- bare Mo(110) substrate, ordered monolayer of the phosphonic acid C6H2F5O3P (R-PO(OH)2 → RPO3H* + ½ H2, R = pentafluorophenyl), packing density 3.58 molecules/nm², 2 per supercell: rev-vdW-DF2 (remark: this kind of calculation missed its lab check; such changes were mostly too negative) coating-induced work function change -0.80 eV
- AbC AcB-stacked antiparallel bilayer CaCl2 of CdI2 type, stacking order: bottom → top, anions: uppercase: r²SCAN+rVV10 (remark: not checked against measurements) out-of-plane potential difference (top minus bottom, in vacuum) -70.4 mV, difference in mean electrostatic potential at the atomic sites (upper layer minus lower) -67.3 mV, interlayer charge transfer (electrons moved from the lower to the upper layer) 1.14 ×10¹² cm⁻²
- one B atom on suspended monolayer hexagonal BN with a tetravacancy of one N and its three bonded neighbours, atom at the site where it lands: r²SCAN+rVV10 (remark: bonds of the sheet break open) distance from the centre plane of the sheet 0.01 Å, B Bader charge 2.20 e, magnetic moment in the PAW sphere of B 0.00 μB, shortest distance between the guest B and the N atoms of the sheet 1.33 Å, displacement of the most displaced sheet atom 0.48 Å, net magnetic moment 3 μB
- solid Cr(C13H14)(CO)3 (C13H14 has SMILES C=CCC1=C(C)Cc2ccccc21), crystalline molecular solid, P21/c symmetry, primitive-cell Z = 4: r²SCAN-D4//rev-vdW-DF2 (remark: the same calculation in rev-vdW-DF2 missed its lab check on differences between like compounds) ΔE_sub (static, no vibrations) 122.5 kJ mol⁻¹, enthalpy of sublimation at 298 K, estimated as the static sublimation energy minus 2RT 117.6 kJ mol⁻¹, van der Waals (D4) contribution to the static-lattice sublimation energy 67.9 kJ mol⁻¹
- hydroxylated α-Al2O3(0001), with 15.3 bridging OH per nm², surface O atom (bonded to 2 Al, and to Cu of the adsorbate; accepting an H bond from O; 0.1 Å below the adsorbate-free surface's top heavy atom) beside the adsorbed product of the step O-H* + [Cu(iPr-amd)]2 → O-Cu2(iPr-amd)* + HiPr-amd (iPr-amd = N,N'-diisopropylacetamidinato), coverage 0.73 per nm²: HSE06 ΔSCF on r²SCAN+rVV10 geometries (remark: its lab check passed, but had no case like this; the product may have lower forms) O 1s binding energy (referenced to the vacuum level of the adsorbate-free surface, calibrated to one measured line) 533.30 eV, O 1s relative binding energy (substrate line set to zero) -0.85 eV
- Ni impurity at the hcp Ru (20-21)[1-210] symmetric tilt GB, dopant on Ru site, 1.39 dopant atoms/nm²: PBEsol + Landauer transport (remark: the same calculation in r2SCAN missed its lab check on pure metals' clean boundaries; may not be converged) excess specific resistance relative to the clean boundary 0.029 fΩ m², area-normalized resistance 0.501 fΩ m², ⟨R⟩, average electron reflection probability 42.9 %, Landauer–Büttiker conductance per unit area 0.8545 ×10¹⁵ S/m²
- (0001)-oriented wurtzite-phase ZnO, surface-hydroxylated to 5.6 bridging OH groups/nm², C atom (in CHO; bonded to H and O, and to O of the surface) of reacted HCOOH (split into OH (on Zn) and CHO (on O and Zn)), surface concentration Γ = 0.92 nm⁻²: r²SCAN on r²SCAN+rVV10 geometries (remark: the slab has an unscreened polarization field; other products may be lower) Bader atomic charge q(C) in the electronic ground state 1.67 e
- reaction Co(iPr-amd)2(g) + Si2H6(g) → Co(s) + 2 SiH3N(C(CH3)(NCH(CH3)2))(CH(CH3)2)(g), iPr-amd: N,N'-diisopropylacetamidinate: r²SCAN+rVV10//rev-vdW-DF2 (remark: this method missed its lab check, putting depositions too far uphill) ΔEel for the reaction -1.91 eV, Gibbs free energy of reaction at 200 °C and 1 bar partial pressure of each gas -1.88 eV, Gibbs free energy of reaction at 300 °C and 1 bar partial pressure of each gas -1.88 eV, Gibbs free energy of reaction at 400 °C and 1 bar partial pressure of each gas -1.89 eV
- monoclinic HfO2 (space group P21/c), Ca on Hf's site next to N on O's site, charge -2, spin 1/2, on the O site with 4 Hf at a mean 2.20 Å, about C1 symmetry, nucleus: O with 3 Hf at 2.11 to 2.16 Å and 1 Ca at 2.28 Å, 2.76 Å from the atom with the most spin: hybrid DFT (HSE06) p-projected spin magnetization within the atom's PAW sphere 0.017 electrons
- cubic boron nitride, (C_{B} + Mg_{B}) complex, charge +1, spin 1/2, about Cs symmetry, nucleus: C with 4 N at 1.44 to 1.52 Å, part of the defect, 4.3 Å from the atom with the most spin: r²SCAN on HSE06 geometries (remark: in a test radical the isotropic part was over 25% off the all-electron value) A_iso(¹³C) -0.52 MHz, dipolar part of the ¹³C hyperfine interaction, (A∥ − A_iso)/2 0.26 MHz
- amorphous InGaZnO_x (In/Ga/Zn molar ratio 3/1/1), O atom (bonded to 3 In at 2.01 to 2.19 Å), quenched structure 8, no defects: r²SCAN with semicore states (remark: such values missed their lab check; a learned potential made the glass) ¹⁷O QCC (C_Q) 6.23 MHz
- interstitial H near the interface of SiO2 on Ge(001), 0.4 Å into the amorphous SiO2 from interface 2, bonded to 1 O at charge +1, bonded to 1 O at charge -1: HISS (remark: one site in one model; includes a wider rearrangement of the stack; its rebonding leaves an atom further out short of a bond; the H stays a proton, with its electrons on the stack's own atoms; its depth differs with its charge; the same calculation in HSE06 missed its lab check) effective correlation energy U for defect charge q = 0 -0.77 eV